Simulation summary

r²SCAN predicts that ScGa3O6 in R3 has a mixing energy relative to Sc2O3 and Ga2O3 in the R-3c structure of 25.05 meV/atom.